First-principles data

1. gas-phase dissociation TaCl4(NHMe)⁺ → TaCl4 + NHMe⁺ (rearranged): ωB97M-V//ωB97X-D3(BJ) (remark: not checked against measurements) energy of dissociation at 0 K 0.41 eV
2. gas-phase dissociation Si(O)HMe⁻ → Si(O)H + CH3⁻: ωB97M-V//ωB97X-D3(BJ) (remark: not checked against measurements) energy of dissociation at 0 K 4.01 eV
3. gas-phase dissociation GeF4(NH3)⁺ (in loosely held pieces) → GeF4 + NH3⁺: ωB97M-V//ωB97X-D3(BJ) (remark: not checked against measurements) energy of dissociation at 0 K 0.41 eV
4. gas-phase dissociation ZrF4(SMe2)⁺ (in loosely held pieces) → ZrF4⁺ + Me2S: ωB97M-V//ωB97X-D3(BJ) (remark: not checked against measurements) energy of dissociation at 0 K 5.53 eV